Calculated properties

| compound | symmetry | case | functional | remark | isotropic hyperfine coupling to arsenic-75 [MHz] | ⁷⁵As anisotropic HFCC (A∥ − A_iso)/2 [MHz] |
|---|---|---|---|---|---|---|
| zincblende GaAs | F4̄3m | N_As–V_As pair, charge 0, spin 1/2, about C1 symmetry, nucleus: As with 4 Ga at 2.44 to 2.56 Å, 2.56 Å from the atom with the most spin | PBEsol on HSE06 geometries | this charge is never the stable one; the isotropic part lacks core polarization; in a test radical the isotropic part was over 25% off the all-electron value | 159 | 21.1 |